First-principles data

bare Co(0001) versus amorphous SiO2 with 4.1 OH per nm², initial uptake of tricarbonyl(trimethylenemethane)ruthenium after the inhibitor 3-hexyne (100 Pa; a layer with a one-molecule gap in each cell wherever it stays), precursor at 10 Pa by transition-state theory on rev-vdW-DF2//r2SCAN+rVV10 (no better than guessing on published processes) (remark: this method missed its lab check on sticking probabilities; first steps on ideal surfaces, not a film's selectivity; one patch of a glass that a learned potential made; the reference surface relaxed to a lower form; the slab has a lower form; this approach missed its lab check on selectivity; uptake on Co(0001) is rough) -> log10 of the uptake rate on Co(0001) over that on SiO2 (150 °C) 3.0
interstitial C at the coincidence interface of Al-terminated θ-CuAl2(001) with O-terminated α-quartz SiO2(0001), one solute atom per 1.08 nm², matched at 3:5 surface cells, rotated by 15°, SiO2 strained by 3.5% and -0.4% by RPBE (remark: not checked against measurements; an idealized interface, with no sites tried inside the SiO2; the partner has distorted) -> segregation energy from an interstitial site in bulk CuAl2 (negative if bound) (most stable site) -1.00 eV